DFT results

reduced-density amorphous InGaZnO₄ (ρ = 5.24 g cm⁻³), O atom (neighbours In at 2.06 Å (which has 5 O), In at 2.06 Å (6 O), In at 2.14 Å (5 O), In at 2.64 Å (6 O)), melt-quench model no. 3, without defects, 1 eV smearing, energy calibration from the experimental ZnO peak position by LAK with a full core hole on r2SCAN geometries (remark: such values missed their lab check; a learned potential made the glass) => onset of the O K-edge absorption (where the cross-section reaches 0.25 Mb) 531.45 eV, centroid of the O K-edge absorption (over 528 to 548 eV) 538.36 eV, peak energy of the O K-edge absorption (1st of 3 peaks) 532.8 eV, peak energy of the O K-edge absorption (2nd of 3 peaks) 539.0 eV, peak energy of the O K-edge absorption (3rd of 3 peaks) 544.3 eV